Compound & Case & Functional & Remark & Result \\
\hline
Mo(111) slab with a (CH₃)₃CN adsorbate layer & surface cell area 1.55 nm² & RPBE//rev-vdW-DF2 & not checked against measurements & adsorbate formation energy, averaged over all adsorbates at 0.6/nm², with respect to CH₄(g), NH₃(g) and H₂(g) 3.17 eV; adsorbate formation energy, averaged over all adsorbates at 1.3/nm², with respect to CH₄(g), NH₃(g) and H₂(g) 3.17 eV; adsorbate formation energy, averaged over all adsorbates at 1.9/nm², with respect to CH₄(g), NH₃(g) and H₂(g) 3.18 eV; adsorbate formation energy, averaged over all adsorbates at 2.6/nm², with respect to CH₄(g), NH₃(g) and H₂(g) 3.35 eV; adsorbate formation energy, averaged over all adsorbates at 3.2/nm², with respect to CH₄(g), NH₃(g) and H₂(g) 3.64 eV; adsorbate formation energy, averaged over all adsorbates at 3.9/nm², with respect to CH₄(g), NH₃(g) and H₂(g) 4.01 eV \\
(CH₃)₃CN adlayer/MoSi₂(101̄1) (hexagonal phase, Si-terminated) & surface cell area 1.78 nm² & RPBE//rev-vdW-DF2 & not checked against measurements; the surface itself rearranges & adsorbate formation energy, averaged over all adsorbates at 5.6/nm², with respect to CH₄(g), NH₃(g) and H₂(g) 6.32 eV \\
adlayer of atomic Ti on Si/Ti-terminated C54-TiSi2(131) (axes a < b < c) & surface cell area 1.11 nm² & r2SCAN+rVV10//rev-vdW-DF2 & not checked against measurements & E_f per adsorbate at 0.9 nm⁻² (average, referenced to bulk Ti) 0.21 eV \\
Co(0001) slab with an Al(CH₃) adsorbate layer & surface cell area 0.85 nm² & rev-vdW-DF2 & not checked against measurements; at best metastable in rev-vdW-DF2; a forced packing, past saturation & E_f per adsorbate at 11.8 nm⁻² (average, referenced to Al(s), CH₄(g) and H₂(g)) 0.07 eV \\